DFT results

Crystal, Space group, Case, Method, Remark, Result
GaBSb2, R3m, -, PBE, doubtful, electronic density of states near the Fermi level (within about 0.2 eV) 0.056 states/eV per atom
Ga5P2As3, R3m, +2.25% uniaxial strain along [11-20], PBE+D3(BJ), -, me* 0.06 m0